Simulation summary

Q: What does evGW0 from r2SCAN give for Hf2N2S (Immm)?
A: The least direct gap by evGW0 is 3.46 eV.

Q: What does DFT (r2SCAN) give for a K2Se2O7(001) slab (C2)?
A: The ionization potential is 6.65 eV.